Computed values

MnFe6Ga6 in Immm, #71, neutral Fe vacancy defect (site 2 of 2), 26-atom supercell / HSE06 / density of states N(E) averaged over approximately E_F ± 0.4 eV: 0.284 states/eV per atom / electron spin polarization in an energy window around E_F: -36.37 % / total spin moment m_s of the cell: 35.12 μB / largest local magnetic moment (spin contribution): 4.173 μB
Ca3PtZn8 in R-3m, #166 / HISS / density of states N(E) averaged over approximately E_F ± 0.4 eV: 0.340 states/eV per atom
Mg3Si2 in P4_32_12, #96 / LDA / density of states N(E) averaged over approximately E_F ± 0.4 eV: 0.325 states/eV per atom
Ti2V6C4As3P in Cm, #8 / PBEsol (remark: doubtful: the average over energy may be far from the value at the Fermi level itself, and can even change the other way) / density of states N(E) averaged over approximately E_F ± 0.4 eV: 0.437 states/eV per atom
VZn8 in I4/mmm, #139 / MS-B86bl / density of states N(E) averaged over approximately E_F ± 0.4 eV: 0.375 states/eV per atom / electron spin polarization in an energy window around E_F: 7.14 % / largest local magnetic moment (spin contribution): 1.653 μB
Zr6RuBi2 in P31m, #157, neutral Bi vacancy defect, 27-atom supercell / r2SCAN / density of states N(E) averaged over approximately E_F ± 0.4 eV: 0.943 states/eV per atom
Ti3Al2 in R-3m, Hf substituting for Ti (next to 7 Al and 7 Ti), 1 in 21 / PBEsol / density of states N(E) averaged over approximately E_F ± 0.4 eV: 0.945 states/eV per atom / electron spin polarization in an energy window around E_F: -0.65 % / total spin moment m_s of the cell: 4.907 μB / largest local magnetic moment (spin contribution): 0.393 μB
Zr4GaPN2 in P-6m2, #187, O dopant on a N site, on 1 of 8 sublattice sites / HSEsol / density of states N(E) averaged over approximately E_F ± 0.4 eV: 0.262 states/eV per atom
Sc2SiS in Cmcm, #63, As dopant on a Si site, on 1 of 8 sublattice sites / HSE06 / density of states N(E) averaged over approximately E_F ± 0.4 eV: 0.380 states/eV per atom
HfZr3WC5 in R3m, Nb substituting for Hf, 1 in 4 / PBEsol (remark: doubtful: the cells may differ in a second way, such as a distortion that only some of them made, so their differences needn't come from the stated change) / density of states N(E) averaged over approximately E_F ± 0.4 eV: 0.228 states/eV per atom
FeNi2 in P-62m, #189, Co dopant on a Fe site (site 1 of 2), on 1 of 9 sublattice sites / HISS (remark: doubtful: the cell isn't fully relaxed) / density of states N(E) averaged over approximately E_F ± 0.4 eV: 0.257 states/eV per atom / electron spin polarization in an energy window around E_F: -17.58 % / total spin moment m_s of the cell: 44.7 μB / largest local magnetic moment (spin contribution): 3.376 μB
Sr2CuO2Cl2 in I4/mmm, #139 / HSEsol / density of states N(E) averaged over approximately E_F ± 0.4 eV: 0.093 states/eV per atom